Computed values

Ga4O12Sb3Sc in P2 was studied in r2SCAN meta-GGA, where its ΔHf equals -1.97 eV/atom.
Within PBE0-1/3, AsBa2F2SbZn2 in P4mm (ε_[100] = -1%, uniaxial) is found to have a calculated minimum direct band gap of 1.693 eV.